Simulation summary

Compound, Symmetry, System, Functional, Remark, Result
OsCd2C6N6, P-31m, "S substituting for N, 1 in 18", mBEEF, doubtful: it includes the strain energy of another functional's geometry, substitutional energy 2.35 eV
La2Pd6Al, -, "(10-10) film, about 10 Å thick (on the ordered crystal's own axes)", DFT-HSE06, -, WF 3.16 eV
orthorhombic Mg4La2NiAu(010) surface, "Amm2, #38", film 11.0 angstroms in thickness, DFT-HSE06, -, calculated E_gap 0.00 eV
rhombohedral La2YGa6, "R-3m, #166", -, BEEF-vdW, -, formation energy -0.66 eV per atom
tetragonal ScHfCu, "P4/nmm, #129", -, HSE12s, -, calculated E_gap 0.00 eV
ScAu2Al, Fm-3m, "Cd substituting for Al, 1 in 8", DFT-PBEsol, -, electronic DOS in a window of about ±0.4 eV centered on the Fermi energy 0.431 states/eV per atom
FePt2Au, R-3m, "(11-20) surface, 6.9 Å film", r2SCAN+rVV10, -, electronic DOS in a window of about ±0.2 eV centered on the Fermi energy 0.582 states/eV per atom; spin polarization near the Fermi level -30.01 %; highest spin magnetic moment among all atomic sites 3.452 μB
triclinic Ga3Al3PAs5, "P1, #1", "Si substituting for As (site 2 of 5), 1/10 substitution", DFT-r2SCAN, -, "cell length a 3.973 Å; b-axis lattice constant 6.909 Å; lattice parameter c 10.58 Å; doped-site bond distance d_avg, averaged over the 4 nearest neighbours 2.420 Å; change in average atomic volume 0.129 %"